With r2SCAN, we obtain for VWRhPt in Pmmm, orthorhombic a formation energy of -0.37 eV per atom.